Computed values

DFT (PBEsol) predicts that Tb4Bi3 in I-43d has a fully quasi-harmonic average linear thermal expansivity at room temperature using the PBEsol functional of 13.8 ppm/°C and a fraction of the positive contribution to thermal expansion canceled by modes with negative Grüneisen parameters at room temperature (PBEsol) of 0.00 %. DFT (PBEsol) gives tetragonal C1 Ga2 Mn6 in P4/mmm a fully quasi-harmonic average linear thermal expansivity at room temperature using the PBEsol functional of 8.8 ppm/°C and a fraction of the positive contribution to thermal expansion canceled by modes with negative Grüneisen parameters at room temperature (PBEsol) of 10 %. DFT (PBEsol) gives CrMnSi2 in P21 a fully quasi-harmonic average linear thermal expansivity at room temperature using the PBEsol functional of 7.1 ppm/°C and a fraction of the positive contribution to thermal expansion canceled by modes with negative Grüneisen parameters at room temperature (PBEsol) of 0.00 %.